Calculations on PtCrO2 [R-3m] with r2SCAN+U yield an average Bader charge of Pt of 0.47 e, an average Bader charge of Cr of 1.84 e and an average Bader charge of O of -1.16 e.
With r2SCAN, we obtain for MgPt4CuGa2 [R-3m] a density of states at the Fermi energy including spin-orbit interaction of 0.44 per eV per atom.
With r2SCAN, we obtain for ordered Ba0.5Ca0.5OHCl [P3m1] a density of states effective mass for electrons of 0.44 m0, an effective density of states for electrons at T = 300 K of 7.4e+18 per cm³, an E_CB2 − E_CB1 of 0.59 eV, a hole mass of 10 m0, a m*_DOS,h of 13 m0 and an effective density of states in the valence band at 300 K of 1.2e+21 per cm³.
With r2SCAN, we obtain for ScMoN2 [R-3m] a Sc 3d partial density of states at the Fermi level per eV per Sc atom of 0.062, a Mo 4d partial density of states at the Fermi level per eV per Mo atom of 0.57 and a N 2p partial density of states at the Fermi level per eV per N atom of 0.11.